When S diffusion along the (10-12)[1-210] symmetric tilt grain boundary in hcp Ru is calculated with DFT (PBEsol) (remark: the same calculation in r2SCAN missed its lab check), the energy of the substitutional S above the most stable state of S there is 0.00 eV, the energy of the pair of substitutional S and a vacancy on Ru sites above the most stable state of S there is 0.92 eV and the energy of the S interstitial or interstitialcy above the most stable state of S there is 0.80 eV.